Calculations on interstitial O in a-InGaZnO4 cooled at a rate of 270 K ps⁻¹ (charge 0, as a peroxide ion, with O bonded to Zn at 1.91 Å, Ga at 2.05 Å, and O bonded to Ga at 1.98 Å, Zn at 1.99 Å) with DFT-r2SCAN (remark: a learned potential made the glass) yield a bond length d(O-O) of 1.501 Å, a highest harmonic wavenumber of the defect with the host atoms frozen of 849 1/cm and a mean Bader charge on those oxygen atoms of -0.70 e.